PBE run on rutile MoO2 (P42/mnm) (remark: doubtful) finished: density of states within about 0.2 eV of the Fermi level = 0.307 states/eV per atom, spin polarisation near the Fermi level = 67.97 %
WC run on orthorhombic ordered W0.25Mo0.75 (Cmmm), (010) face, 8.9 Å thin film (remark: doubtful) finished: density of states within about 0.2 eV of the Fermi level = 0.852 states/eV per atom